Simulation summary

iridium oxide (Pa-3) | r2SCAN | shear modulus G: 159 GPa | elastic modulus (E): 410 GPa
NaAg4F5 (sodium silver fluoride) (I4/m) | r2SCAN | shear modulus G: 14 GPa | elastic modulus (E): 40 GPa
CaRu2As2 (I4/mmm) | r2SCAN | shear modulus G: 59 GPa | elastic modulus (E): 148 GPa
K2Mg2Si2O7 (P-31m) | r2SCAN | shear modulus G: 81 GPa | elastic modulus (E): 199 GPa
Th-Ir-Ga compound Th2Ir4Ga3 (Cmce) | r2SCAN | shear modulus G: 61 GPa | elastic modulus (E): 164 GPa
MgAl2GeN4 (I-42m) | r²SCAN+rVV10 | shear modulus G: 109 GPa | elastic modulus (E): 274 GPa
Ag16Hg7PdGe8S32 (P1) | r2SCAN | shear modulus G: 15 GPa | elastic modulus (E): 41 GPa
ZnBeSe2 (zinc beryllium selenide) (I-42d) | r²SCAN+rVV10 | shear modulus G: 41 GPa | elastic modulus (E): 105 GPa
ordered PtSe0.5S0.5 (P-4m2) | r²SCAN+rVV10 | shear modulus G: 28 GPa | elastic modulus (E): 78 GPa
RbAgZrS3 (P21/m) | r2SCAN | shear modulus G: 19 GPa | elastic modulus (E): 49 GPa
Ca3Y4S8 (calcium yttrium sulfide) (R-3m) | r2SCAN | shear modulus G: 45 GPa | elastic modulus (E): 110 GPa
Sr2CuGeSi2 (Fmmm) | PBEsol | shear modulus G: 49 GPa | elastic modulus (E): 118 GPa